Calculated properties

compound  space group  case  theory  frequency below which heat is carried in 100 nm grains (50%) [cm-1]  frequency below which heat is carried in 100 nm grains (90%) [cm-1]
TcSrO3  Pnma  at T = 600 K  r2SCAN  148  600